DFT results

K2AgRhF6 (Fm-3m); PBEsol (remark: without LO-TO splitting); ω_max(Γ): 516 cm^-1
CoAg3Zn4 (P4/mmm); SevenNet-l3i5 (machine-learned potential) (remark: without LO-TO splitting); ω_max(Γ): 236 cm^-1
Ir2SnPb3 (Pn-3m, cubic), applied [001]–[110] shear of +3%; PBEsol; lowest ω_opt(Γ) (< 0 if imaginary): 46.53 cm^-1
Zn2SiGeSe6 (R3), +1.5% uniaxial strain along [0001]; LDA; lowest ω_opt(Γ) (< 0 if imaginary): 56.30 cm^-1
Ca2Zn2Sb2O (P63/mmc); PBEsol; directionally averaged hole effective mass (harmonic mean): 0.146 m_0; Hill shear modulus: 29.88 GPa; VRH-averaged elastic modulus E: 76.76 GPa; elastic stiffness constant C11: 108.7 GPa; elastic stiffness constant C12: 57.98 GPa
LaAgMgAl4 (P4/mmm, tetragonal); SOGGA (remark: without LO-TO splitting); ω_max(Γ): 297 cm^-1
Bi3SbS3Te3 (Pm, monoclinic), under uniaxial strain of -0.8% in the [010] direction; ωB97X; theoretical smallest valence-to-conduction band gap at the same k-point: 4.771 eV
Si11C (P3m1, trigonal); PBEsol; atomic volume: 18 Å³/atom
Ti3Co2Ag3 (P-62m, hexagonal); r²SCAN (remark: without LO-TO splitting); ω_max(Γ): 260 cm^-1
MgZn4O5 (R-3m); SevenNet-0 (machine-learned potential); lowest ω_opt(Γ) (< 0 if imaginary): 67.97 cm^-1
CdHg4Te5 (I-4); B1WC; theoretical electronic band gap: 0.4 eV [experiment: Hg0.8Cd0.2Te (alloy, F-43m): band gap 0.16 eV (298 K, optical absorption)]
ordered Sn0.6Ge0.4 (Imm2, orthorhombic); GFN1-xTB (tight binding); Hill shear modulus: 18.39 GPa; VRH-averaged elastic modulus E: 50.34 GPa; Poisson's ratio (Hill): 0.369; empirically predicted hardness H_V: 2.776 GPa; v_L (polycrystal): 3.954 km/s; S-wave velocity of the polycrystalline material: 1.802 km/s